DFT results

compound, symmetry, system, theory, remark, result
Al2B2N3P, Cm, -, DFT-LDA, -, "near-Fermi-level density of states (DOS, window half-width ≈ 0.2 eV) 0.117 states/eV per atom"
ZrWMo2N4, P2/m, -, AM05, -, "near-Fermi-level density of states (DOS, window half-width ≈ 0.2 eV) 0.433 states/eV per atom"
CoAl, P-6m2, -, r²SCAN+rVV10, -, "near-Fermi-level density of states (DOS, window half-width ≈ 0.2 eV) 0.483 states/eV per atom; average Fermi velocity 5.315 10⁵ m/s; spin polarization ratio near the Fermi energy -40.95 %; maximum spin magnetic moment on a single atom 1.022 μB"
TiMnSi2, Pmn2_1, -, DFT-LDA, -, "near-Fermi-level density of states (DOS, window half-width ≈ 0.2 eV) 0.669 states/eV per atom; spin polarization ratio near the Fermi energy 35.74 %; maximum spin magnetic moment on a single atom 0.802 μB"
MgGa2As2, R-3m, -, r²SCAN, -, "near-Fermi-level density of states (DOS, window half-width ≈ 0.2 eV) 0.075 states/eV per atom"
MnFeO3, R3c, at 6 GPa, r²SCAN, doubtful, "near-Fermi-level density of states (DOS, window half-width ≈ 0.2 eV) 0.763 states/eV per atom; spin polarization ratio near the Fermi energy -29.39 %"
Sn2Si2CGe3, Pm, -, r²SCAN+rVV10, -, "near-Fermi-level density of states (DOS, window half-width ≈ 0.2 eV) 0.026 states/eV per atom"
NbMoO5, Amm2, under uniaxial strain of -1% in the [001] direction, GGA-PBEsol, -, "near-Fermi-level density of states (DOS, window half-width ≈ 0.2 eV) 0.298 states/eV per atom; spin polarization ratio near the Fermi energy 28.53 %; maximum spin magnetic moment on a single atom 0.456 μB; E(ε) − E(0) 1.011 meV atom⁻¹; uniaxial normal stress (compression negative) -1.590 GPa"
Pt2GeSi, Pmc2_1, under uniaxial strain of +1.6% in the [100] direction, GGA-PBEsol, -, "near-Fermi-level density of states (DOS, window half-width ≈ 0.2 eV) 0.232 states/eV per atom; E(ε) − E(0) 1.667 meV atom⁻¹; uniaxial normal stress (compression negative) 2.118 GPa"
TaP, P-6m2, -, revPBE, -, "near-Fermi-level density of states (DOS, window half-width ≈ 0.2 eV) 0.150 states/eV per atom; average Fermi velocity 4.020 10⁵ m/s"
SrCaAl2O6, P4/mmm, on the lattice of SrCaFe2O6, GGA-PBEsol, -, "near-Fermi-level density of states (DOS, window half-width ≈ 0.2 eV) 0.627 states/eV per atom"
Zr2TaNbN4, Pmm2, (001)-plane biaxial strain: -1%, LDA (VWN), -, "near-Fermi-level density of states (DOS, window half-width ≈ 0.2 eV) 0.322 states/eV per atom"
Heusler Ni2CuSn, -, -, revPBE, -, "near-Fermi-level density of states (DOS, window half-width ≈ 0.2 eV) 0.539 states/eV per atom; average Fermi velocity 6.203 10⁵ m/s"
In2GaNAs2, P3m1, at 3 GPa, r²SCAN, -, "near-Fermi-level density of states (DOS, window half-width ≈ 0.2 eV) 0.154 states/eV per atom"
AgIn4, I4/mmm, -, r²SCAN, -, "near-Fermi-level density of states (DOS, window half-width ≈ 0.2 eV) 0.402 states/eV per atom"
TiSnSe4, -, sheet, GGA-PBE, -, "near-Fermi-level density of states (DOS, window half-width ≈ 0.2 eV) 0.201 states/eV per atom"